Calculated properties

r2SCAN+rVV10 gives orthorhombic C3H5CdNO2S in P212121 a V_zz at the S nucleus of 17.2 ×10²¹ V/m², a quadrupole asymmetry parameter for sulfur of 0.15, an absolute value of eQV_zz/h at the sulfur nucleus of 28.8 MHz and a highest nuclear quadrupole resonance frequency of sulfur of 14.5 MHz.
r2SCAN+rVV10 gives orthorhombic Al1 Cl4 Fr1 in Pnma a V_zz at the Fr nucleus of -8.87 ×10²¹ V/m², a quadrupole asymmetry parameter for francium of 0.17, a V_zz at the Al nucleus of -0.36 ×10²¹ V/m², a quadrupole asymmetry parameter for aluminum of 0.46, an absolute value of eQV_zz/h at the aluminum nucleus of 1.28 MHz and a highest nuclear quadrupole resonance frequency of aluminum of 0.370 MHz.
r2SCAN shifted to the HSE06 gap gives rhombohedral Na1 Nb1 O6 Sr3 in R-3c a zero-frequency electronic refractive index of 1.93, a clamped-ion dielectric permittivity ε(∞) of 3.71, a RI at 589 nm of 1.97, a Δn(λ → ∞) of 0.011, a 589 nm birefringence of 0.011 and an Abbe value of 31.
DFT (r2SCAN) predicts that triclinic Li7 O6 Pa1 in P1 has a nearest-neighbour Li–O distance of 1.84 Å and a nearest-neighbour Pa–O distance of 2.16 Å.
r2SCAN+U+rVV10 predicts that monoclinic Cl12 Mn5 Na1 in C2/m has a V_zz at the Na nucleus of 0.32 ×10²¹ V/m², a quadrupole asymmetry parameter for sodium of 0.91, an absolute value of eQV_zz/h at the sodium nucleus of 0.810 MHz and a highest nuclear quadrupole resonance frequency of sodium of 0.457 MHz.
DFT (r2SCAN) gives CrCo2Rh in I-4m2 a magnetisation μ_0M of 0.24 T and a spin polarization at the Fermi level of -57 %.
DFT (r2SCAN) predicts that triclinic Co2 Sn13 in P-1 has a mean atomic volume of 25.9 A^3/atom.
r2SCAN+U gives TlPbPuBr6 in P-31c a mean net atomic charge of Tl from Bader analysis of 0.75 e, a mean net atomic charge of Pb from Bader analysis of 1.22 e, a mean net atomic charge of Pu from Bader analysis of 1.95 e and a mean net atomic charge of Br from Bader analysis of -0.65 e.
DFT (r2SCAN) predicts that rhombohedral Ca2 Mg1 Ni16 in R3m has a plasma energy ħω_p of 3.18 eV, a r.m.s. Fermi speed of 2.22 ×10⁵ m/s, a ρλ of 16.4 ×10⁻¹⁶ Ω m², a ħω_p,min of 3.12 eV, a max. plasma freq. of 3.21 eV and a ρ_0λ along the best axis of 16.1 ×10⁻¹⁶ Ω m².
DFT (r2SCAN) gives MgAuF5 in P-1 an effective mass of holes in a direction inclined at 10° to [01−1] of 1.7 m0, an effective mass of holes in a direction inclined at 12° to [1−1−1] of 4.9 m0 and an effective mass of holes in a direction inclined at 25° to [110] of 26 m0.
DFT (r2SCAN) gives orthorhombic Fe1 Ru5 Ti6 in Immm an intensity reflection coefficient at 450 nm of 62 %, an intensity reflection coefficient at 550 nm of 60 %, an intensity reflection coefficient at 633 nm of 58 % and an intensity reflection coefficient at 650 nm of 58 %.
DFT (r2SCAN) gives monoclinic Ga1 Pd4 Sc1 in C2/m a real part of the dielectric constant at a wavelength of 633 nm of -0.94 and an imaginary part of the dielectric function at 633 nm of 19.